{"formula": "monoclinic ZrO2", "case": "Ti_{Zr} defect, charge +2, spin 1, about C1 symmetry, nucleus: O with 1 Ti at 1.89 Å and 2 Zr at 2.21 to 2.41 Å, 2.54 Å from the atom with the most spin", "xc": "DFT-HSE06", "remark": "a lower, rearranged state exists", "¹⁷O A-tensor eigenvalue of smallest magnitude [MHz]": -1.51, "¹⁷O A-tensor eigenvalue of intermediate magnitude [MHz]": -24.6, "¹⁷O principal hyperfine coupling constant (largest in magnitude) [MHz]": -50.2, "core correction A_1c to the ¹⁷O Fermi-contact hyperfine coupling [MHz]": 20.6}
{"formula": "quartz (SiO2)", "sg": "P3_221, No. 154", "case": "Sn_{Si}–F_{O} complex, charge 0, spin 1/2, about C1 symmetry, nucleus: O with 2 Si at 1.62 to 1.63 Å, 2.75 Å from the atom with the most spin", "xc": "DFT-HSE06", "¹⁷O A-tensor eigenvalue of smallest magnitude [MHz]": -64.9, "¹⁷O A-tensor eigenvalue of intermediate magnitude [MHz]": -65.1, "¹⁷O principal hyperfine coupling constant (largest in magnitude) [MHz]": -93.6, "core correction A_1c to the ¹⁷O Fermi-contact hyperfine coupling [MHz]": 6.51}